{"compound": "orthorhombic Ba3TaF11", "space_group": "Cmcm, No. 63", "method": "r²SCAN+rVV10", "E_form [eV/atom]": -4.03}
{"compound": "Zr3B2N2", "space_group": "R-3m", "method": "r²SCAN", "E_form [eV/atom]": -1.55}
{"compound": "tetragonal BeZnGe2As4", "space_group": "P-42c, No. 112", "method": "r²SCAN", "E_form [eV/atom]": -0.21}
{"compound": "trigonal ZrCuAuP2", "space_group": "P3m1, No. 156", "method": "r²SCAN", "E_form [eV/atom]": -0.59}
{"compound": "monoclinic KV2O5", "space_group": "P2_1/m, No. 11", "method": "GGA-PBEsol", "E_form [eV/atom]": -2.41}
{"compound": "monoclinic Zr4Zn2O", "space_group": "C2/m, No. 12", "method": "r²SCAN", "E_form [eV/atom]": -1.02}
{"compound": "monoclinic Li3NbO4", "space_group": "C2/m, No. 12", "method": "r²SCAN", "E_form [eV/atom]": -2.62}
{"compound": "monoclinic La8O8NS2F", "space_group": "P2/m, No. 10", "method": "r²SCAN", "E_form [eV/atom]": -3.40}
{"compound": "LaBiO4", "space_group": "C2/c", "method": "r²SCAN", "E_form [eV/atom]": -2.13}
{"compound": "Ti4Au4C3", "space_group": "R-3m", "method": "r²SCAN", "E_form [eV/atom]": -0.68}
{"compound": "B17N15", "space_group": "R3m", "method": "HSE", "E_form [eV/atom]": -1.11}
{"compound": "IrTa8Si16N32", "space_group": "Amm2", "method": "r²SCAN", "E_form [eV/atom]": -1.07}
{"compound": "monoclinic NbMoAs2S4", "space_group": "P2_1/c, No. 14", "method": "GGA-PBEsol", "E_form [eV/atom]": -0.75}
{"compound": "cubic Mo4SiTe8", "space_group": "F-43m, No. 216", "method": "r²SCAN+rVV10", "E_form [eV/atom]": -0.24}
{"compound": "trigonal Zr6Hg6C5", "space_group": "P-3m1, No. 164", "method": "r²SCAN", "E_form [eV/atom]": -0.64}
{"compound": "tetragonal ReAg63Al8", "space_group": "I4/mmm, No. 139", "method": "r²SCAN", "E_form [eV/atom]": 0.00}
{"compound": "orthorhombic RbK3Lu3HfO7N", "space_group": "Pmc2_1, No. 26", "method": "r²SCAN+rVV10", "E_form [eV/atom]": -2.83}
{"compound": "hexagonal Al8CO4N4", "space_group": "P6_3mc, No. 186", "method": "r²SCAN", "E_form [eV/atom]": -1.96}
{"compound": "cubic Cs3BiS3", "space_group": "P2_13, No. 198", "method": "r²SCAN+rVV10", "E_form [eV/atom]": -1.16}
{"compound": "monoclinic NaCu3Zr2O6", "space_group": "C2/m, No. 12", "method": "r²SCAN", "E_form [eV/atom]": -2.25}
{"compound": "tetragonal Cr2IrNb3O12", "space_group": "I4_1md, No. 109", "method": "r²SCAN+U", "E_form [eV/atom]": -2.51}
{"compound": "Ca3SiO", "space_group": "Pm-3m", "method": "GGA-PBEsol", "E_form [eV/atom]": -1.54}
{"compound": "monoclinic Zr2Tc2C3", "space_group": "C2/m, No. 12", "method": "r²SCAN", "E_form [eV/atom]": -0.59}
{"compound": "rhombohedral Os3Te2Se6", "space_group": "R-3, No. 148", "method": "r²SCAN", "E_form [eV/atom]": -0.13}